According to r2SCAN+rVV10, monoclinic (P21/c) HfO2 with La on 6.25% of the cation sites and Nb on 6.25% of the cation sites (clamped to the polar phase's (001) plane at -2% biaxial strain, in its own lowest orientation, one quasi-random Hf28La2Nb2O64 cell) (remark: not checked against measurements) has an ε_r^S (static, mean) of 18.5, a static relative permittivity perpendicular to the film plane, strain held fixed, long axis along the normal and twofold axis lying in the plane of 15.7, an average high-frequency dielectric constant ε_∞ of 4.73, a smallest principal value of ε_r^S (static) of 15.3, an intermediate principal static dielectric constant at constant strain of 19.4 and a largest eigenvalue of the static dielectric tensor at fixed strain of 20.7. According to r2SCAN, P42/nmc tetragonal Hf0.5Zr0.5O2, Gd on 6.25% of cation sites, compensating O vacancies on 1.56% of O sites (lattice-matched to the polar phase's (001) plane under +1% biaxial strain, own minimum-energy orientation, cation disorder from a single Hf15Zr15Gd2O63 SQS) (remark: the same calculation in r2SCAN+rVV10 missed its lab check; the tetragonal cell is distorted, and is tetragonal only on average) has an ε_r^S (static, mean) of 32.1, a static permittivity normal to the film at fixed strain, with its fourfold axis in the film's plane of 38.9, a smallest principal value of ε_r^S (static) of 21.0, an intermediate principal static dielectric constant at constant strain of 35.3 and a largest eigenvalue of the static dielectric tensor at fixed strain of 40.0. At the PBEsol level, tetragonal (P42/nmc) HfO2 with Sn on 18.8% of the cation sites (stress-free, one quasi-random Hf26Sn6O64 cell) (remark: the same calculation in r2SCAN+rVV10 missed its lab check; the tetragonal cell is distorted, and is tetragonal only on average) shows an ε_r^S (static, mean) of 47.3, a smallest principal value of ε_r^S (static) of 17.4, an intermediate principal static dielectric constant at constant strain of 52.0 and a largest eigenvalue of the static dielectric tensor at fixed strain of 72.6. At the LDA level, polar o-HfO2 with 3.12% of the cations replaced by Ca and 1.56% of the O sites left vacant as compensation ((111) epitaxial film, +1% biaxial strain, alloy modeled by one Hf31CaO63 SQS) (remark: not checked against measurements) shows an ε_r^S (static, mean) of 21.9, an out-of-plane static relative permittivity of the film, strain-clamped of 21.5, an average high-frequency dielectric constant ε_∞ of 5.09, an ε_a at fixed strain (static, long axis) of 19.5, a static relative permittivity ε_r along the b axis at constant strain of 23.7 and a static dielectric constant along the polar c axis at fixed strain of 22.3. At the r2SCAN+rVV10 level, ZrO2:Y,Ce (P21/c monoclinic), Y on 6.25% and Ce on 3.12% of cation sites, compensating vacancies on 1.56% of O sites (fully relaxed Zr29Y2CeO63 supercell, one special quasi-random structure) shows an ε_r^S (static, mean) of 20.2, a smallest principal value of ε_r^S (static) of 17.1, an intermediate principal static dielectric constant at constant strain of 21.1 and a largest eigenvalue of the static dielectric tensor at fixed strain of 22.5. According to r2SCAN+rVV10, orthorhombic Pca2₁ ZrO2 (film orientation (111), biaxial strain ε = +3%) (remark: not checked against measurements) has an ε_r^S (static, mean) of 30.5, an out-of-plane static relative permittivity of the film, strain-clamped of 29.7, an average high-frequency dielectric constant ε_∞ of 5.03, an ε_a at fixed strain (static, long axis) of 22.3, a static relative permittivity ε_r along the b axis at constant strain of 32.7 and a static dielectric constant along the polar c axis at fixed strain of 36.6. At the r2SCAN+rVV10 level, polar o-ZrO2 with 6.25% of the cations replaced by Sc and 1.56% of the O sites left vacant as compensation ((001) epitaxial film, -2% biaxial strain, alloy modeled by one Zr30Sc2O63 SQS) (remark: not checked against measurements) shows an ε_r^S (static, mean) of 23.5, an out-of-plane static relative permittivity of the film, strain-clamped of 26.9, an average high-frequency dielectric constant ε_∞ of 5.01, an ε_a at fixed strain (static, long axis) of 19.8, a static relative permittivity ε_r along the b axis at constant strain of 23.7 and a static dielectric constant along the polar c axis at fixed strain of 26.9. At the LDA level, the monoclinic (P21/c) phase of HfO2 doped with Zr at 75% of cation sites in a planar arrangement filling adjacent cation layers in sequence, perpendicular to the polar phase's c axis (no applied stress or strain, modeled with a Zr24Hf8O64 cell) shows an ε_r^S (static, mean) of 19.0, a smallest principal value of ε_r^S (static) of 15.5, an intermediate principal static dielectric constant at constant strain of 19.7 and a largest eigenvalue of the static dielectric tensor at fixed strain of 21.7. According to HSE06, Sn-alloyed polar Pca2₁ HfO2 with Sn on 6.25% of cation sites (fully relaxed Hf30Sn2O64 supercell, one special quasi-random structure) has an ε_r^S (static, mean) of 21.1, an ε_a at fixed strain (static, long axis) of 18.1, a static relative permittivity ε_r along the b axis at constant strain of 22.6 and a static dielectric constant along the polar c axis at fixed strain of 22.6. At the LDA level, a rutile TiO2 supercell (8 formula units) containing 1 oxygen vacancy and 2 Y substituting for Ti (most stable configuration found, (001)-oriented film, 0% in-plane biaxial strain, Imm2 symmetry, axes of the ideal rutile cell (a ≤ b), monodomain at 0 K and fixed strain) (remark: the same calculation in r2SCAN+rVV10 missed its lab check; undoped rutile TiO2 comes out much too soft) shows an average total (electronic + ionic) dielectric constant of 32.4, an out-of-plane static κ of 39.6, a zero-frequency relative permittivity along a of 28.9, a static dielectric constant along b of 28.9 and a static permittivity parallel to the c axis of 39.6. According to LDA, Hf0.5Zr0.5O2 with the monoclinic P21/c structure, Lu acceptors on 6.25% of the cation sublattice, O-site vacancies (1.56%) providing charge compensation (lattice-matched to the polar phase's (001) plane under +2% biaxial strain, own minimum-energy orientation, cation disorder from a single Hf15Zr15Lu2O63 SQS) (remark: not checked against measurements) has an ε_r^S (static, mean) of 18.0, an out-of-plane static dielectric constant at constant strain, long and twofold axes lying in the film plane of 20.3, an average high-frequency dielectric constant ε_∞ of 5.05, a smallest principal value of ε_r^S (static) of 15.4, an intermediate principal static dielectric constant at constant strain of 18.4 and a largest eigenvalue of the static dielectric tensor at fixed strain of 20.3. According to r2SCAN+rVV10 with PBEsol's Born charges and ε∞, perovskite BaZrO3:Ca (1 Ca_Ba per 8 f.u.) (stress-free, space group Pm, pseudocubic axes a ≤ b ≤ c, single domain at 0 K and fixed strain) (remark: this method missed its lab check; the cell is polar, so this may be a frozen ferroelectric's response) has an average total (electronic + ionic) dielectric constant of 45.1, a zero-frequency relative permittivity along a of 46.5, a static dielectric constant along b of 48.0 and a static permittivity parallel to the c axis of 40.9. According to r2SCAN+rVV10 with PBEsol's Born charges and ε∞, rutile TiO2 with 2 Ga for Ti and 1 O vacancy in 8 formula units (lowest arrangement found, (110) film clamped to the lattice of MoO2, space group P1, the ideal rutile cell's axes a ≤ b, single domain at 0 K and fixed strain) (remark: this method missed its lab check; for one orientation of the dopants; the cell is polar, so this may be a frozen ferroelectric's response; undoped rutile TiO2 comes out much too soft) has an average total (electronic + ionic) dielectric constant of 39.1, an out-of-plane static κ of 37.2, a zero-frequency relative permittivity along a of 41.0, a static dielectric constant along b of 42.7 and a static permittivity parallel to the c axis of 33.7. At the r2SCAN+rVV10 level, polar o-Hf0.5Zr0.5O2 with 3.12% of the cations replaced by Ca and 1.56% of the O sites left vacant as compensation ((001) epitaxial film, -3% biaxial strain, alloy modeled by one Zr16Hf15CaO63 SQS) (remark: not checked against measurements) shows an ε_r^S (static, mean) of 21.4, an out-of-plane static relative permittivity of the film, strain-clamped of 24.5, an average high-frequency dielectric constant ε_∞ of 4.86, an ε_a at fixed strain (static, long axis) of 18.3, a static relative permittivity ε_r along the b axis at constant strain of 21.3 and a static dielectric constant along the polar c axis at fixed strain of 24.5. At the r2SCAN+rVV10 with PBEsol's Born charges and ε∞ level, a rutile TiO2 supercell (12 formula units) containing 1 oxygen vacancy and 2 La substituting for Ti (stress-free P1 phase, most stable arrangement tested, ideal rutile frame with a ≤ b, single-domain state at fixed strain and 0 K) (remark: this method missed its lab check; the rutile cell is probably only metastable; the rutile cell is partly reconstructed; the rutile cell can't hold a distortion that may lower it; the cell is polar, so this may be a frozen ferroelectric's response; undoped rutile TiO2 comes out much too soft) shows an average total (electronic + ionic) dielectric constant of 50.0, a zero-frequency relative permittivity along a of 43.9, a static dielectric constant along b of 64.5 and a static permittivity parallel to the c axis of 41.6. At the LDA level, P42/nmc tetragonal HfO2, Pr on 6.25% of cation sites, compensating O vacancies on 1.56% of O sites (fully relaxed Hf30Pr2O63 supercell, one special quasi-random structure) (remark: the same calculation in r2SCAN+rVV10 missed its lab check; the tetragonal cell is distorted, and is tetragonal only on average; the cell is held, and may deform if free; linear only in small fields) shows an ε_r^S (static, mean) of 33.4, a smallest principal value of ε_r^S (static) of 21.2, an intermediate principal static dielectric constant at constant strain of 35.4 and a largest eigenvalue of the static dielectric tensor at fixed strain of 43.5. According to PBEsol, tin-doped tetragonal-phase ZrO2 (P42/nmc), doping level 25% of cation sites (fully relaxed Zr24Sn8O64 supercell, one special quasi-random structure) (remark: the same calculation in r2SCAN+rVV10 missed its lab check; the tetragonal cell is distorted, and is tetragonal only on average; linear only in small fields) has an ε_r^S (static, mean) of 50.9, a smallest principal value of ε_r^S (static) of 19.0, an intermediate principal static dielectric constant at constant strain of 54.4 and a largest eigenvalue of the static dielectric tensor at fixed strain of 79.2. At the PBEsol level, monoclinic (P21/c) ZrO2 with Al on 12.5% of the cation sites and F on 6.25% of the anion sites (stress-free, one quasi-random Zr28Al4O60F4 cell) shows an ε_r^S (static, mean) of 19.5, a smallest principal value of ε_r^S (static) of 16.5, an intermediate principal static dielectric constant at constant strain of 20.1 and a largest eigenvalue of the static dielectric tensor at fixed strain of 21.8. At the LDA level, polar o-Hf0.5Zr0.5O2 with 18.8% of the cations replaced by Y and 4.69% of the O sites left vacant as compensation (fully relaxed Hf13Zr13Y6O61 supercell, one special quasi-random structure) (remark: the polar phase is strongly distorted; a more distorted form of the stress-free polar phase is lower) shows an ε_r^S (static, mean) of 30.4, an ε_a at fixed strain (static, long axis) of 21.3, a static relative permittivity ε_r along the b axis at constant strain of 25.0 and a static dielectric constant along the polar c axis at fixed strain of 44.8. According to LDA, monoclinic ZrO2, space group P21/c, with Ce substituted on 6.25% of the cation sublattice (lattice-matched to the polar phase's (001) plane under 0% biaxial strain, own minimum-energy orientation, cation disorder from a single Zr30Ce2O64 SQS) (remark: not checked against measurements) has an ε_r^S (static, mean) of 20.3, a static relative permittivity perpendicular to the film plane, strain held fixed, long axis along the normal and twofold axis lying in the plane of 16.9, an average high-frequency dielectric constant ε_∞ of 5.46, a smallest principal value of ε_r^S (static) of 16.7, an intermediate principal static dielectric constant at constant strain of 21.3 and a largest eigenvalue of the static dielectric tensor at fixed strain of 22.7. According to r2SCAN+rVV10, polar o-ZrO2 with 6.25% of the cations replaced by La and 1.56% of the O sites left vacant as compensation ((111) epitaxial film, +2% biaxial strain, alloy modeled by one Zr30La2O63 SQS) (remark: not checked against measurements) has an ε_r^S (static, mean) of 30.8, an out-of-plane static relative permittivity of the film, strain-clamped of 29.6, an average high-frequency dielectric constant ε_∞ of 5.00, an ε_a at fixed strain (static, long axis) of 23.7, a static relative permittivity ε_r along the b axis at constant strain of 30.9 and a static dielectric constant along the polar c axis at fixed strain of 37.8. At the HSE06 level, P42/nmc tetragonal ZrO2, Nd on 18.8% of cation sites, compensating O vacancies on 4.69% of O sites (fully relaxed Zr26Nd6O61 supercell, one special quasi-random structure) (remark: the same calculation in r2SCAN+rVV10 missed its lab check; the tetragonal cell is distorted, and is tetragonal only on average; nearer to cubic than to tetragonal) shows an ε_r^S (static, mean) of 31.7, a smallest principal value of ε_r^S (static) of 27.7, an intermediate principal static dielectric constant at constant strain of 30.8 and a largest eigenvalue of the static dielectric tensor at fixed strain of 36.6. According to r2SCAN, orthorhombic Pca2₁ HfO2 (film orientation (111), biaxial strain ε = 0%) (remark: not checked against measurements) has an ε_r^S (static, mean) of 21.6, an out-of-plane static relative permittivity of the film, strain-clamped of 21.7, an average high-frequency dielectric constant ε_∞ of 4.71, an ε_a at fixed strain (static, long axis) of 19.2, a static relative permittivity ε_r along the b axis at constant strain of 23.7 and a static dielectric constant along the polar c axis at fixed strain of 22.0. At the r2SCAN+rVV10 level, Sn-alloyed polar Pca2₁ Hf0.5Zr0.5O2 with Sn on 6.25% of cation sites ((001) epitaxial film, 0% biaxial strain, alloy modeled by one Hf15Zr15Sn2O64 SQS) (remark: not checked against measurements) shows an ε_r^S (static, mean) of 22.8, an out-of-plane static relative permittivity of the film, strain-clamped of 24.4, an average high-frequency dielectric constant ε_∞ of 4.88, an ε_a at fixed strain (static, long axis) of 19.6, a static relative permittivity ε_r along the b axis at constant strain of 24.3 and a static dielectric constant along the polar c axis at fixed strain of 24.4. According to LDA, perovskite SrTiO3 with 4 Ca for Sr in 8 formula units (one quasi-random cell, (001) film at -1% biaxial strain, space group Pm, pseudocubic axes a ≤ b, single domain at 0 K and fixed strain) (remark: the same calculation in r2SCAN+rVV10 missed its lab check; the perovskite cell's tilts and polarity may come from its cation order; for one orientation of the dopants; the cell is polar, so this may be a frozen ferroelectric's response; omits the quantum motion that keeps real SrTiO3 non-polar) has an average total (electronic + ionic) dielectric constant of 108, an out-of-plane static κ of 80.7, a zero-frequency relative permittivity along a of 120, a static dielectric constant along b of 124 and a static permittivity parallel to the c axis of 80.7. According to r2SCAN+rVV10 with PBEsol's Born charges and ε∞, anatase TiO2 with 1 B for Ti and 1 Ta for Ti in 8 formula units (lowest arrangement found, stress-free, space group P1, the ideal anatase cell's axes a ≤ b, single domain at 0 K and fixed strain) (remark: this method missed its lab check; the cell is polar, so this may be a frozen ferroelectric's response) has an average total (electronic + ionic) dielectric constant of 35.8, a zero-frequency relative permittivity along a of 41.4, a static dielectric constant along b of 43.4 and a static permittivity parallel to the c axis of 22.7. According to LDA, polar orthorhombic HfO2 doped with 6.25% Al (cation-site basis) with both compensating (1.56%) and uncompensated (3.12%) vacancies on the O sites (fully relaxed Hf30Al2O61 supercell, one special quasi-random structure) (remark: not checked against measurements) has an ε_r^S (static, mean) of 21.8, an average high-frequency dielectric constant ε_∞ of 5.59, an ε_a at fixed strain (static, long axis) of 19.3, a static relative permittivity ε_r along the b axis at constant strain of 23.3 and a static dielectric constant along the polar c axis at fixed strain of 22.7. According to r2SCAN, polar o-ZrO2 with 3.12% of the cations replaced by Ca and 1.56% of the O sites left vacant as compensation ((111) epitaxial film, -2% biaxial strain, alloy modeled by one Zr31CaO63 SQS) (remark: not checked against measurements) has an ε_r^S (static, mean) of 25.1, an out-of-plane static relative permittivity of the film, strain-clamped of 26.9, an average high-frequency dielectric constant ε_∞ of 4.97, an ε_a at fixed strain (static, long axis) of 20.8, a static relative permittivity ε_r along the b axis at constant strain of 25.5 and a static dielectric constant along the polar c axis at fixed strain of 28.8. According to LDA, ZrO2 in the monoclinic P21/c phase, Ta substituting on 6.25% of cation sites and N on 3.12% of anion sites (fully relaxed Zr30Ta2O62N2 supercell, one special quasi-random structure) has an ε_r^S (static, mean) of 20.1, a smallest principal value of ε_r^S (static) of 16.2, an intermediate principal static dielectric constant at constant strain of 21.3 and a largest eigenvalue of the static dielectric tensor at fixed strain of 22.6. According to PBEsol, a (001) superlattice of rock-salt MgO and BeO (7 and 1 cation planes in turn, stress-free, space group P21, pseudocubic axes a ≤ b, single domain at 0 K and fixed strain) (remark: not checked against measurements; functionals give different space groups; r2SCAN+rVV10 misses the rise in permittivity seen in real (Be,Mg)O films) has an average total (electronic + ionic) dielectric constant of 11.1, a zero-frequency relative permittivity along the layer normal of 13.0, a zero-frequency relative permittivity along a of 10.0, a static dielectric constant along b of 10.2 and a static permittivity parallel to the c axis of 13.0. At the r2SCAN+rVV10 level, P42/nmc HfO2 containing 1.56% uncompensated V_O per O site (sharing the in-plane lattice of the polar phase's (111) film at +2% biaxial strain, in the orientation where its own energy is lowest, Hf32O63 computational cell) (remark: this method missed its lab check; the tetragonal cell is distorted, and is tetragonal only on average) shows an ε_r^S (static, mean) of 32.9, a clamped static out-of-plane κ for a fourfold axis about 55° to the film normal of 26.2, a smallest principal value of ε_r^S (static) of 17.4, an intermediate principal static dielectric constant at constant strain of 30.5 and a largest eigenvalue of the static dielectric tensor at fixed strain of 51.0. According to PBEsol, Gd/Ta co-doped tetragonal ZrO2 (P42/nmc) with 12.5% Gd and 12.5% Ta on the cation sites (fully relaxed Zr24Gd4Ta4O64 supercell, one special quasi-random structure) (remark: the same calculation in r2SCAN+rVV10 missed its lab check) has an ε_r^S (static, mean) of 38.3, a smallest principal value of ε_r^S (static) of 26.0, an intermediate principal static dielectric constant at constant strain of 43.6 and a largest eigenvalue of the static dielectric tensor at fixed strain of 45.2.